First-principles data

We ran rev-vdW-DF2 on SnPbSSe (Pm) and found that its mass density is 6.742 g/cm^3, its average nearest-neighbor distance is 2.754 Å, its length of lattice vector a is 4.369 Å, its lattice parameter b is 4.213 Å, its lattice parameter c is 11.69 Å and its β (conventional cell) is 90.05 degrees.